{"compound": "Ca3Au(1 0 0) surface", "space_group": "Pnma, orthorhombic", "system": "Ca-terminated, with Au beneath", "method": "r²SCAN", "workfunction [eV]": 2.79}
{"compound": "strontium hexafluorozirconate(2 0 1) surface", "space_group": "Cmme, orthorhombic", "system": "terminated by 2 F, with 2 F and 2 F beneath, from the bulk band edges", "method": "r²SCAN", "conduction band minimum below the vacuum level [eV]": 2.16}
{"compound": "SrGaTaO5", "space_group": "C2/c, monoclinic", "system": "Si incorporated on the Ga sublattice, growth conditions giving the lowest defect formation energy", "method": "r²SCAN with HSE06 band edges", "remark": "further charges may be stable", "formation energy (EF = Eg/2) [eV]": -0.79}
{"compound": "Mg2Pt3O8", "space_group": "C2/m", "system": "C on O's site, site 4i at 0.1 0 0.36", "method": "HSE06", "remark": "further charges may be stable", "acceptor ionization energy (−/0) [eV]": 1.90, "Ec − ε(−/0) [eV]": 1.14}
{"compound": "tetragonal lanthanum oxyfluoride", "system": "neutral O vacancy defect, μ_O at the O-rich limit", "method": "r²SCAN", "unrelaxed formation energy E_f [eV]": 7.21, "Δμ_tot [μB]": 0.0}
{"compound": "Mo(Se1−xTex)2 (x = 0.1165)", "space_group": "P63/mmc, hexagonal", "system": "statistically disordered mixed crystal", "method": "HSE06", "band gap from the valence band maximum to the conduction band edge at K [eV]": 1.55}
{"compound": "potassium lanthanum hexacyanoferrate(II)", "space_group": "P-31c, trigonal", "system": "(10-10)-oriented surface, terminated by 2 N, with KLaN2 beneath", "method": "r²SCAN", "E_surf [J/m2]": 0.51}
{"compound": "Mg2CrTaN4", "space_group": "P2/m, monoclinic", "system": "neutral Ta vacancy defect, μ_Ta at the Ta-rich limit", "method": "r²SCAN", "unrelaxed formation energy E_f [eV]": 11.65, "Δμ_tot [μB]": 3}
{"compound": "Ti4C3N", "space_group": "Pm-3m, cubic", "system": "dilute O incorporated on the N sublattice", "method": "r²SCAN", "remark": "with a chemical potential of -3.18 eV for the replaced atom", "solution energy E_sol (elemental solute reference) [eV]": -5.20}
{"compound": "Y4GaCBi(0 0 1) surface", "space_group": "Cmcm, orthorhombic", "system": "terminated by half a plane of Y, with Y2GaCBi beneath", "method": "r²SCAN", "E_surf [J/m2]": 1.08}
{"compound": "TaMnP(0 0 1) surface", "space_group": "Pnma, orthorhombic", "system": "Mn-terminated, with P beneath", "method": "r²SCAN", "E_surf [J/m2]": 2.05}
{"compound": "BaSi2-type barium digermanide(1 0 0) surface", "system": "Ba-terminated, with Ge beneath, from the bulk band edges", "method": "HSE06", "ionisation energy [eV]": 3.43}
{"compound": "LaYAg2Sn2", "space_group": "P3m1", "system": "(10-10) surface, ending in La (out of LaY) over AgSn", "method": "r²SCAN", "workfunction [eV]": 2.03}
{"compound": "Sr2VN3", "space_group": "C2/c, monoclinic", "system": "S incorporated on the N sublattice, Wyckoff site 8f, x = 0.22, y = 0.34, z = 0.37", "method": "r²SCAN with HSE06 band edges", "remark": "further charges may be stable", "no. of unpaired e⁻ (charge +1)": 0.00, "no. of unpaired e⁻ (charge 0)": 1}
{"compound": "SrAcAl3O7", "space_group": "Cmm2", "system": "neutral Al vacancy, site 4e at 0 0.14 0.53, Al-rich", "method": "r²SCAN", "unrelaxed formation energy E_f [eV]": 13.39, "Δμ_tot [μB]": 1}
{"compound": "Sc2TaRu3(1 3 0) surface", "space_group": "Cmmm, orthorhombic", "system": "terminated by half a plane of Ru, with Sc2Ta beneath", "method": "r²SCAN", "E_surf [J/m2]": 2.48}